When trigonal ZrCSi2Te8 in P3m1, trigonal is calculated with rev-vdW-DF2, the formation energy is 0.7 eV per atom.
When tetragonal Mg2SSe in P-4m2, tetragonal is calculated with GGA-PBEsol, the formation energy is -1.3 eV per atom.
We ran MACE-MPA-0 (machine-learned potential) on tetragonal Ga2AlBi3 in I-4m2, tetragonal and found that its formation energy is 0.0 eV per atom.
When Hf3Nb3C5 in Cm is calculated with MACE-MPA-0 (machine-learned potential), the formation energy is -0.8 eV per atom.
We ran r²SCAN on Mo9PtNiCu in P4mm (remark: doubtful: it includes the strain energy of another functional's geometry) and found that its formation energy is 0.1 eV per atom.
We ran GGA-PBE on cubic Al4P3N in P-43m, cubic and found that its formation energy is -0.7 eV per atom.
We ran vdW-DF-C09 on La2TiScO6 in P4/mmm (remark: doubtful: it includes the strain energy of another functional's geometry) and found that its formation energy is -3.7 eV per atom.
We ran GGA-PBE on tetragonal BaCaSn2O6 in P4/mmm, tetragonal (remark: doubtful: it includes the strain energy of another functional's geometry) and found that its formation energy is -2.2 eV per atom.
We ran rev-vdW-DF2 on trigonal CdSiAsCl in P3m1, trigonal and found that its formation energy is 0.0 eV per atom.
We ran MACE-MPA-0 (machine-learned potential) on rhombohedral SrSm in R-3m, rhombohedral and found that its formation energy is 0.2 eV per atom.
We ran PET-MAD-S 1.6+D3(BJ) (machine-learned potential) on 4H-SnS2 and found that its formation energy is -0.6 eV per atom. In the lab, SnS2 (P-3m1) shows a formation enthalpy of -167 kJ/mol (298 K).
When trigonal GeZrCSn in P3m1, trigonal is calculated with rev-vdW-DF2, the formation energy is 0.4 eV per atom.
We ran MS2 on monoclinic NaCu3Ru2S6 in C2/m, monoclinic (remark: doubtful: it includes the strain energy of another functional's geometry) and found that its formation energy is -0.2 eV per atom.
We ran PET-OMat-S (machine-learned potential) on Ba2CuTe3 in P-6 and found that its formation energy is -0.9 eV per atom.
When AlBP2 in P-6m2 is calculated with r2SCAN+SOC (remark: doubtful: it includes the strain energy of another functional's geometry), the formation energy is 0.3 eV per atom.
When α-TiPd is calculated with r²SCAN, the formation energy is -0.6 eV per atom.
We ran GGA-PBEsol on cubic NiCo2S4 in Fd-3m, cubic and found that its formation energy is -0.6 eV per atom.
When monoclinic In3GaSb4 in Pm, monoclinic is calculated with DFT-LDA, the formation energy is -0.1 eV per atom.
When hexagonal CdSiN2 in P-6m2, hexagonal is calculated with r2SCAN+D3(BJ), the formation energy is 1.0 eV per atom.
When triclinic Mg2B2O5 is calculated with GGA-PBE, the formation energy is -2.7 eV per atom.
We ran GGA-PBE on La2Ir2I in P63/mmc and found that its formation energy is -1.0 eV per atom.
When monoclinic Ti4PdNi3Si4 in Pm, monoclinic is calculated with MACE-MPA-0 (machine-learned potential), the formation energy is -0.8 eV per atom.
We ran rSCAN on hexagonal Zr6BiSb in P-6m2, hexagonal (remark: doubtful: it includes the strain energy of another functional's geometry) and found that its formation energy is -0.3 eV per atom.
When tetragonal Na3AsTe4 in P-42_1c, tetragonal is calculated with GGA-PBE, the formation energy is -0.5 eV per atom.